- Sr2PN in Cm: PET-OMAD-S (machine-learned potential) (remark: doubtful: the cell and its end members may not have kept one structure) mixing energy relative to SrN and SrP in the C2/m structure 92.74 meV per atom